[strained cells' stresses (r2SCAN)] Mg2 S4 Se1 Zn3 (I-4m2, no. 119): longitudinal (P-wave) modulus fed into AMSET = 103 GPa
[strained cells' stresses (r2SCAN)] Ag1 In1 Mg2 S4 (Pmn2_1, no. 31), temperature: 300, bands: hse06, carriers: holes, doping: 19: longitudinal (P-wave) modulus fed into AMSET = 82 GPa
[strained cells' stresses (r2SCAN)] stannite-type copper magnesium tin sulfide: longitudinal (P-wave) modulus fed into AMSET = 107 GPa